DFT results

Within HSE06, NaInSnSe4 in #82 is found to have a calculated direct band gap of 2.47 eV, a calculated band gap in the presence of spin-orbit coupling of 2.38 eV and a calculated lowest direct bandgap including spin-orbit interaction of 2.38 eV.
Within r2SCAN, Pu2TeF4 in #166 is found to have a calculated band gap in the presence of spin-orbit coupling of 0.00 eV.
Zr2Rh3Ge in #194 was studied in r2SCAN, where its average Bader charge of Zr equals 1.57 e, its average Bader charge of Rh equals -1.01 e and its average Bader charge of Ge equals -0.11 e.
Within r2SCAN, NbW3Mo2 in Imma is found to have a density of states at the Fermi level of 0.40 per eV per atom.